crystal	symmetry	functional	energy of mixing from CdTe and HgTe in the F-43m structure [meV/atom]
ordered Cd0.25Hg0.75Te	P-43m, cubic	Stillinger-Weber (force field)	0.013